r²SCAN run on cubic scandium oxide (Ia-3, #206), Ru_i (remark: this charge state isn't settled) finished: nearest-neighbour Ru–O distance, charge state +5 = 1.96 Å